According to r2SCAN+rVV10, La3YSb2 in P-4m2, tetragonal has a largest atomic moment of 0.16 μB, a magnetisation of 0.03 T and a lead of parallel spins over the best other order of 3 meV per magnetic atom.